Computed values

| Crystal | Symmetry | System | Method | Remark | Result |
|---|---|---|---|---|---|
| 2×2-reconstructed AlN(0001) with N adatoms and H termination outside the reaction site | - | reaction Cl* → Cl(g) (desorption of a radical) at a surface Al atom, 1.00 nm² surface cell | r²SCAN+rVV10 | - | length of the Al-Cl bond before it breaks 2.20 Å |
| gas-phase reaction Nb(NEtMe)5 → Nb(NHMe)(NEtMe)4 + C2H4 | - | - | transition-state theory on PBE0-D3(BJ) | not checked against measurements | log10 of the high-pressure rate constant in s⁻¹ (200 °C) -17.8; log10 of the high-pressure rate constant in s⁻¹ (300 °C) -12.3; log10 of the high-pressure rate constant in s⁻¹ (400 °C) -8.4 |
| decomposition of surface-bound BN(CH3)2 to surface-bound N(CH3)2 and boron adatom on Mo(111) | - | - | r²SCAN+rVV10//rev-vdW-DF2 | not checked against measurements | reaction energy (each species adsorbed separately) 0.11 eV |
| gaseous Ti(OMe)4 | - | name: tetramethoxotitanium | B2GP-PLYP-D3(BJ)//ωB97X-D3(BJ) | not checked against measurements | vertical ionization energy 9.72 eV; adiabatic ionization energy 8.82 eV; adiabatic electron affinity 0.16 eV; anion vertical detachment energy 0.96 eV |
| As1 In1 | No. 216 | undissociated screw dislocation, Burgers vector b = 1/2⟨110⟩, ξ = ⟨110⟩, lowest-energy core configuration among those tried, dipole supercell, d_core–core = 21 Å | r²SCAN | not checked against measurements | shortest In-As bond (at the core) 2.60 Å; longest In-As bond (at the core) 2.77 Å; As-As bond length (at the core) 2.49 Å; In-In bond length (at the core) 2.82 Å |
| wurtzite-type AlN with gadolinium substituted on 41.7% of the cation sites | - | no applied stress, one SQS realization with cell contents Al28Gd20N48 | r²SCAN | - | static permittivity perpendicular to c (at fixed strain) 11.87; static permittivity along c (at fixed strain) 14.29 |
| B on Si's site near the interface of HfO2/SiO2 on Si0.75Ge0.25(001) strained to Si | - | 3.1 Å into the Si0.75Ge0.25 from interface 1, the upper (001) face of Si0.75Ge0.25 against SiO2 | TASK | one site in one model; shallow levels aren't counted | stable charge across the gap of Si0.75Ge0.25 -1 e |
| Si0.5Ge0.5(100)-(2×1):Cl surface (one Cl on each dimer atom) with 13.1 O per nm² then adsorbed | - | removal of one surface atom as SiCl2(g), 1.23 nm² surface cell | RPBE//r²SCAN+rVV10 | not checked against measurements; a rebuilt layer, which a real surface needn't reach; an upper bound; one random arrangement of the alloy | removal energy (at the easiest site found, with any ligands taken from the surface) 3.59 eV |
| rutile cell of 8 TiO2 formula units with substitution of 1 Mg for Ti and 2 F for O | - | stress-free C2/m cell, most stable atomic arrangement found | r²SCAN+rVV10 | not checked against measurements | mean bond length of Ti 1.940 Å; shortest bond of Ti 1.817 Å; effective coordination number of Ti 5.7; largest displacement of Ti from its ideal site 0.18 Å; mean bond length of Mg 2.014 Å; shortest bond of Mg 1.996 Å |
| t-ZrO2 (101) slab in vacuum (P42/nmc, 6 cation layers) | - | indexed on a 3.6 × 3.6 × 5.2 Å cell, bare, doped with 1 Ge for Zr per 45 Å² cell, dopants in the middle layers | r²SCAN on r²SCAN+rVV10 geometries | not checked against measurements | solution energy (taking up rutile GeO2 and giving off monoclinic ZrO2) 0.250 eV per Ge; magnitude of the change on doping in the vacuum-level step 0.03 eV |
| Ti_Si at the coherent C54-TiSi2(001)/O-terminated SiO2(0001) (α-quartz) interface | - | antisite coverage of one per 0.59 nm², surface unit cells matched 1:1, relative rotation 0.1°, -2.9% and -3.4% strain on SiO2, a < b < c setting | r²SCAN | not checked against measurements; an idealized interface, with no sites tried inside the SiO2; the host has moments that may be an artifact; the conductor would break within itself first; the fracture surfaces are metastable; the bare oxygen-rich face may have a lower form | free-surface segregation energy from a substitutional site in bulk TiSi2 (negative if bound) (antisite atom on the TiSi2 fracture surface) -1.26 eV |
| Si2 W1 | No. 139 | B_i diffusion, along [001], the fastest diffusion direction | r²SCAN + harmonic transition-state theory | not checked against measurements; most of the impurity would be trapped at vacancies, so a measured diffusivity would be lower | log10 of the diffusivity in m²/s (100 °C) -33.6; log10 of the diffusivity in m²/s (400 °C) -21.3; log10 of the diffusivity in m²/s (800 °C) -15.6; activation energy of diffusion (Arrhenius slope at 400 °C) 2.05 eV; log10 of the diffusion prefactor D0 in m²/s (400 °C) -6.0 |
| theta-Al2O3 | - | interstitial chlorine atom, lowest-energy state along the hop path | PBEsol | not checked against measurements | relaxation volume (charge -1, Fermi level at the valence band top) 16.1 Å³; relaxation volume (charge -1, Fermi level at the conduction band bottom) 8.9 Å³ |
| the bcc W(110) / about 7 Å of melt-quenched WO2 / bcc W(110) junction | - | the lowest in energy of 3 small samples, listed from the bottom up, close-packed rows parallel | r²SCAN | this method missed its lab check; a learned potential made the glass; the film has reacted with the leads | rigid work of separation (at the weakest rigid cut) 2.69 J/m²; relaxed work of separation (at the weakest rigid cut) 1.18 J/m²; rigid work of separation (between the lower W and the WO2) 6.55 J/m²; rigid work of separation (between the WO2 and the upper W) 6.56 J/m² |
| V_O near the interfaces of a HfO2/SiO2 bilayer on Si(001) | - | 2.1 Å into the amorphous SiO2 from interface 2, the first interface of SiO2 with HfO2, at a site bonded to 2 Si | HSE06 | one site in one model; includes a wider rearrangement of the stack; not converged with the cell's size; this method missed its lab check | effective correlation energy U (charge +1) -0.83 eV |
| clean (100) surface of germanium with p(2×2) ordering of buckled dimers | - | Si atom (in Cl3Si; bonded to 3 Cl, and to Ge of the surface) of reacted SiCl4 (split into Cl3Si (on Ge) and Cl (on Ge)), surface coverage 0.78 nm⁻² | PBEsol ΔSCF on r²SCAN+rVV10 geometries | its lab check passed, but had no case like this; other products may be lower | core-level Si 2p3/2 binding energy (from the vacuum level of the adsorbate-free surface, calibrated to one measured line) 106.89 eV |
| isolated neutral Te–I atom pair | - | lowest electronic state found, unrestricted calculation | scalar-relativistic CCSD(T) | unlike r2SCAN's | net number of unpaired spins (0.9 Å apart) 3 |
| a-InGaZnO4 (cooling rate 3 K/ps) | - | Ga atom (bonded to 5 O at 1.88 to 2.05 Å), defect-free quenched configuration #8 | HSE06 on r²SCAN geometries | such values missed their lab check; a learned potential made the glass | quadrupole coupling C_Q of ⁷¹Ga 26.6 MHz |
| H2 Li2 Pt1 | No. 71 | r2SCAN-relaxed structure, a < b < c | PBEsol + Boltzmann transport with a constant mean free path | the same calculation in r2SCAN missed its lab check; the mean Hall coefficient's sign depends on the scattering that is assumed; so anisotropic that a polycrystal's value can lie far from the mean; numerically unsure, as it hardly conducts in one direction | ordinary weak-field Hall coefficient at 295 K (negative if electron-like) (field along a) -10.9 ×10⁻¹⁰ m³/C; ordinary weak-field Hall coefficient at 295 K (negative if electron-like) (field along b) 5.30 ×10⁻¹⁰ m³/C; ordinary weak-field Hall coefficient at 295 K (negative if electron-like) (field along c) 0.890 ×10⁻¹⁰ m³/C; ordinary weak-field Hall coefficient at 295 K (negative if electron-like) (averaged over directions) -1.56 ×10⁻¹⁰ m³/C |
| Ta36Si54N10 in amorphous form | - | quenched from the melt | LDA on PBEsol geometries | a learned potential made the glass | density of states at the Fermi level 0.43 states/(eV atom) |
| c-In2O3 | - | lanthanum-for-indium substitution, Wyckoff position 24d, coordinated by 6 O at an average distance of 2.19 Å | DD-RSH-CAM | the carriers may be the host's own; a charge may not be stable | highest stable charge 2 e |
| pristine (010) facet of Pnma NiSi (smallest lattice constant b) | - | S atom (in F3S; bonded to 3 F, and to Ni of the surface) of reacted SF6 (split into F3S (on Ni) and 3 × F (on Si)), surface coverage 0.89 nm⁻² | PBEsol ΔSCF on r²SCAN+rVV10 geometries | its lab check passed, but had no case like this; the thin slab distorts; the surface is metastable, as it has a lower form; other products may be lower | core-level S 2p3/2 binding energy (from the Fermi level, calibrated to one measured line) 167.35 eV |
| N1 Ti2 | No. 136 | interstitial ruthenium atom | optB86b-vdW on r²SCAN geometries | not checked against measurements; a lower, disordered structure isn't counted | solution energy (against bulk Ru) 4.26 eV |
| bare, unpassivated (110) RuAl | - | surface Ru atom (bonded to 2 H, 6 Al and 4 Ru; 0.1 Å above the adsorbate-free surface's top heavy atom) beside intact adsorbed H2, surface coverage 1.00 nm⁻² | r²SCAN on r²SCAN+rVV10 geometries | partly dissociated, with a bond stretched by over 18% | Bader charge of Ru (ground state) -1.65 e; Bader charge of Ru (with the core hole, counting its charge) -1.55 e |
| amorphous oxide with a metal composition of In:Ga:Zn = 1:1:2 | - | Zn atom (bonded to 4 O at 1.94 to 2.19 Å), defect-free quenched configuration #2 | r²SCAN with semicore states | such values missed their lab check; a learned potential made the glass | quadrupole coupling C_Q of ⁶⁷Zn 26.0 MHz |
| C impurity at the Mo(110)/bcc-Ta(110) coincidence-site-lattice interface | - | area per solute 0.63 nm², surface cell ratio 9:8, relative rotation 19.5°, residual Ta strain 1.1% / 1.1% | PBEsol | the same calculation in r2SCAN missed its lab check; an idealized interface, with no sites tried inside the Ta; an atom of the conductor has entered the other material | Rice-Wang change in the work of separation per solute atom (negative if embrittling) (solute on the Mo fracture surface) -0.53 eV |
| [AlF(H2O)5]²⁺(aq) ⇌ [AlF(OH)(H2O)4]⁺(aq) + H⁺(aq) | - | - | r²SCAN-D4/SMD//B3LYP-D4 with 12 explicit outer waters | the same calculation in ωB97M-V/SMD missed its lab check; the method's mean absolute error on like measurements is 2.6 log units | pKa at 25 °C 3.9 |
| Mo native oxide, modeled as a-MoO3 with 4.1 OH/nm² | - | reaction O-H* + MoO2(acac)2 → O-MoO2(acac)* + Hacac (MoO2(acac)2 = bis(acetylacetonato)dioxomolybdenum), 1.46 nm² supercell | r²SCAN+rVV10 | this method missed its lab check on barriers; from a constrained structure, not a true saddle; one patch of a glass that a learned potential made | activation barrier (from the adsorbed state) 1.86 eV; transition-state energy (relative to the separated reactants) 0.11 eV |
| gaseous GeH2(OH) | - | name: dihydrido(hydroxo)germanium | ωB97X-D3(BJ) | - | zero-point energy 0.757 eV; lowest harmonic wavenumber 306 cm-1; highest harmonic wavenumber 3897 cm-1 |
| PH3(ads) on Rh(111) | - | - | rev-vdW-DF2 | - | zero-point energy change on adsorption 0.1 eV; net Bader charge on the adsorbate 0.27 e; work function change on adsorption (one adsorbate per 1.01 nm²) -0.69 eV; highest harmonic wavenumber of the adsorbate 2334 cm-1 |
| Al_Ta substitutional defect in amorphous Ni50Ta50 | - | arithmetic mean over sites | r²SCAN | a learned potential made the glass | Bader charge of Al 1.32 e; Bader volume of Al 8.4 Å³; magnetic moment of Al 0.0 μB; distance from Al to its nearest atom 2.38 Å |
| Hf(NMe2)4 adsorbed on aminated monoclinic HfO2(001), with 3.8 bridging NH2 and 3.8 bridging OH per nm² | - | intact molecule, surface coverage 0.95 nm^-2 | RPA@PBEsol//r²SCAN+rVV10 | not checked against measurements; the surface is metastable, as it has a lower form; at best metastable, as a reacted form is lower in r2SCAN+rVV10 | adsorption energy (negative if bound) -1.16 eV |